Calculated properties

DFT-r2SCAN run on MgAg3Sn2 [Cmcm, no. 63] finished: DOS(EF) (with SOC) = 0.32 per eV per atom
DFT-r2SCAN run on gamma2-CoZn13 (remark: metallic, and in good metals electrons carry most of the heat) finished: Pugh ratio (K/G) = 2.22, longitudinal elastic wave velocity (vl) = 4.60 km s⁻¹, shear-wave speed cs = 2.44 km s⁻¹, Debye-averaged speed of sound = 2.73 km s⁻¹, θD = 338 K, minimal lattice thermal conductivity (k_min) = 0.92 W/(m·K)
DFT-r2SCAN run on NaYP2S6 [P-1, no. 2] finished: B0 = 29 GPa
DFT-r2SCAN run on Sc4CSb2N [P-3m1, no. 164] finished: Vzz at the N nucleus = -0.17 ×10²¹ V/m², quadrupole asymmetry parameter for nitrogen = 0.00, absolute value of eQV_zz/h at the nitrogen nucleus = 0.082 MHz, highest ν_NQR(N) = 0.062 MHz
DFT-r2SCAN run on FeRh4Zn2In [P4/mmm, no. 123] finished: absorptive part ε2 of the interband dielectric function averaged from 800 to 2500 nm = 26
r2SCAN+U run on PrFeGe2O7 [P21/c, no. 14] finished: elastic tensor component C44 = 58.2 GPa, elastic tensor component C55 = 55.8 GPa, elastic tensor component C66 = 53.6 GPa, elastic tensor component C15 = 11.6 GPa, elastic tensor component C25 = -1.7 GPa, elastic tensor component C35 = -29.5 GPa
r2SCAN shifted to the HSE06 gap run on ordered AuGaSe1.5S0.5 [C2, no. 5] finished: 589 nm refractive index along an indicatrix axis inclined at 4° to a = 3.02, nb(589 nm) = 3.06, refractive index at 589 nm approximately along c* = 3.11
DFT-r2SCAN run on CsCaZnF6 [C2/m, no. 12] finished: net magnetic moment μ = 0.11 μ_B/atom
DFT-HSE06 run on LuZn3P3 [P63/mmc, no. 194] finished: computed energy gap = 0.91 eV
r2SCAN+rVV10 run on In2SnBr2Cl2 [C2/m] finished: hole effective mass at 10 degrees from the crystallographic a direction = 0.52 m₀, m*h,b = 0.83 m₀, hole effective mass at 10° from the normal to the ab plane = 1.9 m₀
r2SCAN+U run on KIn2PuI6 [R3, no. 146] finished: volume magnetization μ0M = 0.12 T
DFT-r2SCAN run on MnPtZn [Imm2, no. 44] finished: DOS(EF) (with SOC) = 0.35 per eV per atom, binding energy per atom relative to free atoms (SOC included) = 3.81 eV/atom
r2SCAN+U run on LiBa4Np3O12 [R-3, no. 148] finished: mean atomic volume = 16.4 Å³/atom
r2SCAN+rVV10 run on Ni(C2H8N2)(C2O4) [C2/m, no. 12] finished: per-atom electron population of the occupied C(2p) states = 2.2, occupied C 2p band center relative to the valence band maximum = -6.10 eV, per-atom electron population of the occupied O(2p) states = 4.6, occupied O 2p band center relative to the valence band maximum = -4.78 eV
r2SCAN+rVV10 run on Sr6TeSe3S2 [C2/m] finished: average atomic basin volume of strontium from Bader analysis = 19.5 Å³, average atomic basin volume of tellurium from Bader analysis = 47.7 Å³, average atomic basin volume of selenium from Bader analysis = 41.4 Å³, average atomic basin volume of sulfur from Bader analysis = 38.1 Å³
r2SCAN+rVV10 run on Tl2Mn2VTe6 [C2/m, no. 12] finished: minimum manganese–tellurium bond distance d_min = 2.75 Å, minimum vanadium–tellurium bond distance d_min = 2.77 Å, minimum thallium–tellurium bond distance d_min = 3.29 Å
DFT-r2SCAN run on LaAsS3 [P21/m] finished: ΔE(VB1–VB2) = 0.09 eV
r2SCAN+rVV10 run on (C6H10N2)(ClO4)2 [P-1, no. 2] finished: average atomic basin volume of carbon from Bader analysis = 10.2 Å³, average atomic basin volume of hydrogen from Bader analysis = 3.8 Å³, average atomic basin volume of oxygen from Bader analysis = 16.3 Å³, average atomic basin volume of nitrogen from Bader analysis = 12.1 Å³, average atomic basin volume of chlorine from Bader analysis = 5.3 Å³
r2SCAN+rVV10 run on Ba3GaAs [C2/m, no. 12] finished: shortest Ga–Ga distance = 2.76 Å, minimum barium–gallium bond distance d_min = 3.27 Å, minimum barium–arsenic bond distance d_min = 3.28 Å
DFT-r2SCAN run on Cu3Au2Si [Cm] finished: ε1 at 633 nm = -12, imaginary part of the dielectric function at 633 nm = 16
DFT-r2SCAN run on Y2Fe4RhB4 [Fmmm, no. 69] finished: minimum iron–boron bond distance d_min = 1.95 Å, minimum rhodium–boron bond distance d_min = 2.17 Å, minimum yttrium–boron bond distance d_min = 2.79 Å
DFT-r2SCAN run on LaZnIn2 [Cmcm, no. 63] finished: per-atom electron population of the occupied La(5d) states = 2.4, EF-referenced center of mass of the occupied La 5d partial DOS = -2.16 eV, per-atom electron population of the occupied La(4f) states = 0.1, EF-referenced center of mass of the occupied La 4f partial DOS = -1.46 eV, per-atom electron population of the occupied Zn(3d) states = 9.9, EF-referenced center of mass of the occupied Zn 3d partial DOS = -7.62 eV
r2SCAN+rVV10 run on CrZr3S8 [R-3m, no. 166] finished: per-atom electron population of the occupied Cr(3d) states = 4.7, EF-referenced center of mass of the occupied Cr 3d partial DOS = -1.90 eV, per-atom electron population of the occupied Zr(4d) states = 2.6, per-atom electron population of the occupied S(3p) states = 4.5, EF-referenced center of mass of the occupied S 3p partial DOS = -2.22 eV
DFT-r2SCAN run on PdAg4Au5 [P4/mmm, no. 123] finished: absorptive part ε2 of the interband dielectric function averaged from 800 to 2500 nm = 18